Calculated properties

aluminum in place of an hafnium atom in amorphous Hf41Si11N48, average over sites by DFT-r2SCAN (remark: not checked against measurements; a learned potential made the glass; some hops differ from the host atom's; sites were chosen for an easy hop of the host's atom) -> binding energy to a neighbouring Hf vacancy (positive if they attract) -0.29 eV